Computed values

crystal & system & theory & remark & result \\
\hline
CHCCHCHCCHO_ads on tungsten (110) & - & rev-vdW-DF2 & - & net Bader charge of the adsorbate -2.56 e; adsorption-induced work function shift Δφ for a surface area of 1.14 nm² per adsorbate -0.58 eV; highest harmonic vibrational frequency of the adsorbate 3029 1/cm \\
pyridine adsorbed on a free sheet of graphene & molecular adsorbate, areal density 0.77 nm⁻² & r2SCAN+rVV10 & - & net Bader charge of the adsorbate 0.01 e; Δφ upon adsorption 0.00 eV \\
Al(NMe2)3 adsorbed on α-cristobalite SiO2(101) with 2.4 OSiMe3 and 2.4 OH per nm² & coverage 0.61 per nm², intact & r2SCAN+rVV10 & distant slab atoms move, so it may depend on the cell's size; one of several forms of this termination & net Bader charge of the adsorbate 0.09 e; vacuum level shift ΔE$_{vac}$ due to adsorption -0.16 eV \\
CH$_{3}$C(O)NCH_ads on ruthenium (0001) & - & rev-vdW-DF2 & - & net Bader charge of the adsorbate -0.68 e; adsorption-induced work function shift Δφ for a surface area of 1.02 nm² per adsorbate -1.05 eV; highest harmonic vibrational frequency of the adsorbate 3070 1/cm \\
bis(N,N'-diisopropylacetamidinato)cobalt adsorbed on hydroxylated α-Al2O3(0001), with 15.3 bridging OH per nm² & coverage 0.73 per nm², intact & r2SCAN+rVV10 & - & net Bader charge of the adsorbate 0.02 e; vacuum level shift ΔE$_{vac}$ due to adsorption -0.31 eV; adsorbate magnetic moment, Hirshfeld spin analysis, magnitude 2.96 μ_B \\
MoO$_{2}$Cl$_{2}$ adsorbed on fluorinated monoclinic HfO$_{2}$(001) with 7.6 bridging F per nm² & molecular adsorbate, areal density 0.95 nm⁻² & r2SCAN+rVV10 & partly dissociated, with a bond stretched by over 18%; one of several forms of this termination; the surface is metastable, as it has a lower form & net Bader charge of the adsorbate -0.09 e; vacuum level shift ΔE$_{vac}$ due to adsorption 0.27 eV \\
CH$_{3}$CH$_{2}$O(ads) on Br-precovered Mo(110) with an Br areal density of 5.3 × 10^14 cm⁻² & surface cell area 1.12 nm² & rev-vdW-DF2 & the layer rearranges into a higher form than its reference, and a lower one may exist & net Bader charge of the adsorbate -0.60 e; work function shift upon adsorption -0.39 eV; highest harmonic vibrational frequency of the adsorbate 3020 1/cm \\
atomic F adsorbed on bare TiN(100) & coverage 0.86 per nm² & r2SCAN+rVV10 & - & net Bader charge of the adsorbate -0.70 e; Δφ upon adsorption 0.55 eV; adsorbate magnetic moment, Hirshfeld spin analysis, magnitude 0.00 μ_B \\
CH$_{3}$N(CH)NH$_{2}$_ads on rhodium (111) & - & rev-vdW-DF2 & - & net Bader charge of the adsorbate -0.08 e; adsorption-induced work function shift Δφ for a surface area of 1.01 nm² per adsorbate -1.46 eV; highest harmonic vibrational frequency of the adsorbate 3368 1/cm \\
NH$_{3}$ on the fluorinated (111) surface of bixbyite In$_{2}$O$_{3}$ carrying 3.4 bridging F atoms per nm² & molecular adsorbate, areal density 0.56 nm⁻² & r2SCAN+rVV10 & - & net Bader charge of the adsorbate 0.13 e; vacuum level shift ΔE$_{vac}$ due to adsorption -0.43 eV \\
SiH adsorbed on Si-terminated C54-TiSi2(111) & - & rev-vdW-DF2 & - & net Bader charge of the adsorbate -0.25 e; adsorption-induced work function shift Δφ for a surface area of 1.36 nm² per adsorbate -0.06 eV; highest harmonic vibrational frequency of the adsorbate 2107 1/cm \\
SiHMe3 adsorbed on bare Si(100), with buckled dimers (p(2×2)) & molecular adsorbate, areal density 0.85 nm⁻² & r2SCAN+rVV10 & - & net Bader charge of the adsorbate 0.00 e; vacuum level shift ΔE$_{vac}$ due to adsorption -1.01 eV \\
CN_ads on iridium (211) & - & rev-vdW-DF2 & - & net Bader charge of the adsorbate -0.78 e; adsorption-induced work function shift Δφ for a surface area of 1.09 nm² per adsorbate 0.06 eV; highest harmonic vibrational frequency of the adsorbate 1094 1/cm \\
trimethylgallium (TMG) on pristine RuAl(110) & molecular adsorbate, areal density 1.00 nm⁻² & r2SCAN+rVV10 & at best metastable, as a reacted form is lower in r2SCAN+rVV10 & net Bader charge of the adsorbate -0.30 e; Δφ upon adsorption -0.40 eV \\
SiCl$_{2}$ adsorbed on hydroxylated anatase TiO$_{2}$(001) with 4.7 × 10¹⁴ terminal OH per cm² & molecular adsorbate, areal density 0.78 nm⁻² & r2SCAN+rVV10 & the gap nearly closes, so it's sensitive to the cell and method; the real surface's reconstruction is left out; a bond of the surface opens & net Bader charge of the adsorbate 1.64 e; vacuum level shift ΔE$_{vac}$ due to adsorption -0.75 eV \\
CH$_{3}$CHC(CH)CHCHCH on Si-terminated CoSi$_{2}$(111) & - & rev-vdW-DF2 & - & net Bader charge of the adsorbate -2.24 e; adsorption-induced work function shift Δφ for a surface area of 1.12 nm² per adsorbate -0.56 eV; highest harmonic vibrational frequency of the adsorbate 3039 1/cm \\
SiHMe3 adsorbed on bare Ge(100), with buckled dimers (p(2×2)) & coverage 0.78 per nm², intact & r2SCAN+rVV10 & - & net Bader charge of the adsorbate 0.08 e; vacuum level shift ΔE$_{vac}$ due to adsorption -0.76 eV \\
NbF2 adsorbed on Si-terminated NbSi2(10-12) & - & rev-vdW-DF2 & the surface itself rearranges & net Bader charge of the adsorbate 0.11 e; adsorption-induced work function shift Δφ for a surface area of 1.53 nm² per adsorbate 0.22 eV; highest harmonic vibrational frequency of the adsorbate 611 1/cm \\
atomic O adsorbed on N-terminated ε-TaN(10-11) & - & rev-vdW-DF2 & - & net Bader charge of the adsorbate -1.14 e; adsorption-induced work function shift Δφ for a surface area of 1.12 nm² per adsorbate 0.15 eV; highest harmonic vibrational frequency of the adsorbate 611 1/cm \\